DFT results

HfSn3O8 (Immm) was studied in DFT (PBE), where its formation energy equals -2.05 eV/atom. H2NiO2 (P3m1) was studied in DFT-LDA (remark: not the ground state; doubtful: it includes the strain energy of another functional's geometry), where its formation energy equals -0.79 eV/atom. In experiments on H2NiO2 (P-3m1), the formation enthalpy is -129.1 kcal/mol (298 K, EMF and calorimetry).